{"formula": "the reaction cyclo[C(CH2CH3)(SiI2)CHCHCHCH]* → (EtCp)* + SiI2* on Ru/Si-terminated CsCl-type RuSi(110)", "xc": "optB88-vdW//rev-vdW-DF2", "remark": "the same calculation in rev-vdW-DF2 missed its lab check", "barrier height from the adsorbed reactant to the transition state [eV]": 1.13}
{"formula": "native oxide of molybdenum, modeled as amorphous MoO3 with 4.1 OH per nm²", "case": "reaction [C6H5N]H* + Hf(NMe2)4 → [C6H5N]Hf(NMe2)3* + HNMe2 (Hf(NMe2)4 = tetrakis(dimethylamido)hafnium) at a full inhibitor layer of aniline (bound by aniline + OH* → C6H6N* + H2O; 2.7 per nm²), less one molecule per cell,, A = 1.46 nm², P = 10 Pa", "xc": "transition-state theory on r²SCAN+rVV10", "remark": "not checked against measurements; a higher saddle may lie on the way; a structure isn't fully relaxed; from a constrained structure, not a true saddle; its electronic state is in doubt; one patch of a glass that a learned potential made; with estimated vibrations", "log10 of the pre-exponential factor for the reaction from the adsorbed state in s⁻¹ at 250 °C": 13.1, "lg(k/s⁻¹) for the reaction starting from the adsorbed state, 250 °C": 3.1}